Calculated properties

- NbC(100) contact to single-layer WSSe (S side down): r2SCAN+rVV10 with HSE06 band edges (remark: this method failed a lab check: a barrier's change between two contacts, against spectra) Schottky barrier to the conduction band 0.192 eV, Schottky barrier to the valence band 1.74 eV
- cubic VN(100) on a tetragonal SrHCl(001) substrate: r2SCAN+rVV10 with HSE06 band edges (remark: this method failed a lab check: a barrier's change between two metals on one substrate) Schottky barrier to the conduction band 1.58 eV, Schottky barrier to the valence band 3.46 eV
- TiN(001) on AlF3(11−20) (rhombohedral trifluoride structure): r2SCAN+rVV10 with HSE06 band edges Schottky barrier to the conduction band 1.72 eV
- hexagonal YSi2(10-10) on a tetragonal CuInTe2(103) substrate, coincidence cell 3: r2SCAN+rVV10 with HSE06 band edges (remark: this method failed a lab check: a barrier's change between two metals on one substrate) Schottky barrier to the conduction band 0.488 eV, Schottky barrier to the valence band 0.344 eV
- Ag(001) deposited on LiYF4(112): r2SCAN+rVV10 with HSE06 band edges Schottky barrier to the conduction band 3.80 eV
- Hf3Si2 on InP(110): r2SCAN with HSE06 band edges (remark: this method failed a lab check: a barrier's change between two contacts on one III–V crystal; this method failed a lab check: a barrier's change between two nitrides or other such compounds on Si or Ge) Schottky barrier to the conduction band 0.321 eV, Schottky barrier to the valence band 1.02 eV
- monolayer MoTe2 on Ta(100): r2SCAN+rVV10 with HSE06 band edges (remark: the sheet didn't stay whole; this method failed a lab check: a barrier's change between two contacts, against spectra) Schottky barrier to the conduction band 0.617 eV, Schottky barrier to the valence band 0.759 eV
- Os(0001) on MgWO4(010) (wolframite structure): r2SCAN+rVV10 with HSE06 band edges Schottky barrier to the conduction band 0.753 eV
- Nb on BAs(001): r2SCAN with HSE06 band edges (remark: this method failed a lab check: a barrier's change between two contacts on one III–V crystal; this method failed a lab check: a barrier's change between two nitrides or other such compounds on Si or Ge) Schottky barrier to the conduction band 0.811 eV, Schottky barrier to the valence band 0.949 eV
- cubic ScPt(110) on a hexagonal AgCoO2(10-12) substrate: r2SCAN+rVV10 with HSE06 band edges (remark: this method failed a lab check: a barrier's change between two metals on one substrate) Schottky barrier to the conduction band 0.987 eV, Schottky barrier to the valence band 1.81 eV
- cubic Ag(100) on an orthorhombic KO(010) substrate: r2SCAN+rVV10 with HSE06 band edges (remark: this method failed a lab check: a barrier's change between two metals on one substrate) Schottky barrier to the conduction band 2.96 eV, Schottky barrier to the valence band 1.27 eV
- Gd on In2AsP(001): r2SCAN with HSE06 band edges (remark: this method failed a lab check: a barrier's change between two contacts on one III–V crystal; this method failed a lab check: a barrier's change between two nitrides or other such compounds on Si or Ge; 4f levels left out) Schottky barrier to the conduction band -0.176 eV, Schottky barrier to the valence band 0.927 eV